Calculated properties

* S in place of Ge or Si at the interface of Si0.5Ge0.5 on Ge(001), 1.55×10¹⁴ per cm²: r²SCAN (remark: the alloy is an ordered stand-in) interfacial segregation energy (Ge bulk reference) -0.26 eV, energy of segregation to the interface from within Si0.5Ge0.5 0.03 eV, partition energy ΔE_part (Si0.5Ge0.5 − Ge) -0.29 eV
* F-43m InP(110)/F-43m BeTe(110) interface: HSE06 (remark: this method missed its lab check) conduction band offset ΔEc (positive if lower in BeTe) -1.20 eV